Computed values

Co₂Ni₂GeSi₃ (space group Pm, monoclinic), -1.5% biaxial strain parallel to (100) / GGA-PBEsol / cell parameter a: 5.299 Å / b lattice parameter: 3.107 Å / c-axis length: 5.701 Å / mass density: 6.937 g/cm3 / nearest-neighbor distance averaged over all atoms: 2.265 Å / minimum first-shell distance around Si: 2.234 Å
AlNi (space group R-3m) / LDA / minimum optical phonon frequency ω_min at the Γ point (imaginary modes negative): 206.6 cm⁻¹
NbP (niobium monophosphide) (space group Fm3̄m, cubic) / GGA-PBEsol / ΔH_f: -0.69 eV atom⁻¹
HfSnS₂Se₂, 2D form, uniaxial ΔL/L_0 = +1.5% along the in-plane direction orthogonal to a shortest lattice vector / r²SCAN (remark: doubtful) / WF: 6.19 eV